Mg2Ir2Zn3 [C2/m] by DFT (r2SCAN) → nearest neighbours (Ir–Zn) 2.53 Å, nearest neighbours (Mg–Ir) 2.64 Å
C11H15N5O6 [P2_1] by r2SCAN+rVV10 shifted to the HSE06 gap → calculated onset above band gap 0.00 eV, onset of direct absorption at 10 per μm 2.86 eV, direct absorption at 589 nm 0.00 per μm, efficiency of an ideal solar cell 0.5 μm thick by direct absorption 5.3 %
Sc2MgIn [Pmmm] by DFT (r2SCAN) → nearest neighbours (Sc–In) 3.13 Å, nearest neighbours (Sc–Mg) 3.17 Å
TlSrInF6 [Imma] by DFT (r2SCAN) → electrons per atom (filled shells, Tl 6s) 1.9, band centre from the valence band top (filled shells, Tl 6s) -1.41 eV, electrons per atom (filled shells, Tl 6p) 0.3, band centre from the valence band top (filled shells, Tl 6p) -2.00 eV, electrons per atom (filled shells, In 5s) 0.4, band centre from the valence band top (filled shells, In 5s) -5.03 eV
Ca2YGaO [P4/mmm] by DFT (r2SCAN) → absorption of a small sphere in water (400 to 700 nm) 19 μm²/μm³, absorption of a small sphere in water (700 to 1350 nm) 4.9 μm²/μm³
strontium niobium oxynitride [P4mm] by r2SCAN shifted to the HSE06 gap → refractive index at 589 nm (across c) 2.16, refractive index at 589 nm (along c) 2.44
FeC2O4·2H2O [C2/c] by r2SCAN+U+rVV10 → elastic constant (C46) -1.6 GPa
BaAuN [C2/m] by r2SCAN+rVV10 → sizes of spin moments (with spin-orbit coupling, N) 0.22 μB
Na4Ni7(PO4)6 [Cm] by r2SCAN+U → bulk modulus 88 GPa
Sc2SbO [Pmmn] by DFT (r2SCAN) → colour CIELAB (L*) 67, colour CIELAB (a*) -1, colour CIELAB (b*) -2, colour CIELAB (C*) 3
Mn3Sn(PO4)6 [P1] by r2SCAN+U → electrons per atom (filled shells, P 3p) 1.0, band centre from the valence band top (filled shells, P 3p) -5.00 eV, electrons per atom (filled shells, O 2p) 5.0, band centre from the valence band top (filled shells, O 2p) -2.80 eV
Ag3Au2Zn [Cmmm] by DFT (r2SCAN) → states at the Fermi level per eV per atom of its element (Ag 4d) 0.045, states at the Fermi level per eV per atom of its element (Au 5d) 0.067, states at the Fermi level per eV per atom of its element (Zn 3d) 0.005
MgAuSb [F-43m] by DFT (r2SCAN) → bulk modulus 79 GPa
C12H8Ag2N4 [C2/c] by hybrid DFT (HSE06) → calculated least direct gap 3.45 eV, calculated band gap with spin-orbit coupling 3.30 eV
CsLaGeS4 [P2_1/m] by r2SCAN+rVV10 → mean electron mass 1.00 m_e
Na6NiCl8 [Fm-3m] by r2SCAN+U shifted to the HSE06 gap → onset of direct absorption at 10 per μm 5.19 eV, direct absorption at 589 nm 0.00 per μm, efficiency of an ideal solar cell 0.5 μm thick by direct absorption 0.0 %